Calculated properties

Q: What does r²SCAN give for a (01-1)-oriented F2MgMnO8P2V surface [P-1] (O-terminated, with P beneath)?
A: The electron work function is 6.80 eV.

Q: What does r²SCAN give for a (100)-oriented SiV2 surface [Pnma] (Si-terminated, with V beneath)?
A: The electron work function is 4.68 eV.

Task: estimate the r²SCAN result for a (013)-oriented MnPd2 surface [Pnma] (MnPd2-terminated, with MnPd2 beneath).
Answer: electron work function 4.63 eV

Task: estimate the r²SCAN result for the (100) surface of SrPt2Ge2 [P4/nmm] (ending in SrPt2Ge2 over SrPt2Ge2).
Answer: electron work function 3.84 eV

Q: What does r²SCAN give for a (111)-oriented GaSi64 surface [P-43m] (Ga-terminated, with 16 Si beneath)?
A: The electron work function is 4.73 eV.

Task: estimate the r²SCAN result for a (101)-oriented alpha″-Fe8N surface (N-terminated, with 3 Fe beneath).
Answer: electron work function 5.40 eV

Task: estimate the r²SCAN result for a (10-10)-oriented Al3Ba5Ga2Sn surface [P-6m2] (Al-terminated, with Ba2Sn beneath).
Answer: electron work function 2.71 eV

Q: What does r²SCAN give for a (101)-oriented InPd6V surface [P4/mmm] (terminated by a half layer of Pd, with PdIn beneath)?
A: The electron work function is 4.32 eV.

Task: estimate the r²SCAN result for a (01-12)-oriented GdSn4Ti6 surface [R-3m] (Sn-terminated, with 2 Ti beneath).
Answer: electron work function 4.40 eV

Task: estimate the r²SCAN result for a (111)-oriented Co16Si7Ta6 G phase surface (terminated by 3 Ta, with 3 Co beneath).
Answer: electron work function 4.65 eV

Task: estimate the r²SCAN result for a (101)-oriented InScZr6 surface [P4/mmm] (terminated by a half layer of ZrIn, with 2 Zr beneath).
Answer: electron work function 3.63 eV

Task: estimate the r²SCAN+rVV10 result for the (110) surface of rock-salt YTe [Fm-3m] (ending in half a plane of YTe over YTe).
Answer: electron work function 2.85 eV

Task: estimate the r²SCAN+rVV10 result for the (001) surface of Ba5Bi2P [C2/c] (ending in Ba over Ba and BaBi).
Answer: electron work function 2.44 eV

Task: estimate the r²SCAN result for a (001)-oriented Ga8Ge surface [Fmmm] (Ga2Ge-terminated, with 3 Ga beneath).
Answer: electron work function 4.40 eV

Q: What does r²SCAN give for a (110)-oriented B2Mg2Rh5Ti surface [P4/mbm] (terminated by a half layer of Rh, with Mg2Rh2B2 beneath)?
A: The electron work function is 4.16 eV.

Task: estimate the r²SCAN result for a (101)-oriented ordered ScTiSb0.5As0.5 surface [I4mm] (Sc-terminated, with Ti beneath).
Answer: electron work function 3.61 eV

Task: estimate the r²SCAN result for the (110) surface of Gd5Ir2 [C2/c] (ending in Gd over Ir).
Answer: electron work function 2.98 eV

Q: What does r²SCAN give for a (010)-oriented O2Ta surface [Pbca] (O-terminated, with Ta beneath)?
A: The electron work function is 4.34 eV.

Q: What does r²SCAN give for a (11-21)-oriented InPdY surface [P-62m] (terminated by 2 Pd, with 2 Y beneath)?
A: The electron work function is 3.58 eV.

Q: What does r²SCAN give for a (001)-oriented CaBe2Ge2-type Ir2Si2Y surface (terminated by a half layer of Y, with Ir beneath)?
A: The electron work function is 3.00 eV.

Q: What does r²SCAN give for a (011)-oriented B4Mn2Mo surface [Immm] (terminated by a half layer of Mo, with Mn beneath)?
A: The electron work function is 4.08 eV.

Task: estimate the r²SCAN result for a (100)-oriented ordered ScIn0.75Al0.25 surface [P4/mmm] (terminated by 4 Sc, with In3Al beneath).
Answer: electron work function 3.02 eV

Q: What does r²SCAN give for a (001)-oriented Au2Be surface [I4/mmm] (Au-terminated, with Be beneath)?
A: The electron work function is 4.98 eV.

Task: estimate the r²SCAN result for a (100)-oriented GdO3Ti surface [Pnma] (terminated by 2 O, with Gd beneath).
Answer: electron work function 3.04 eV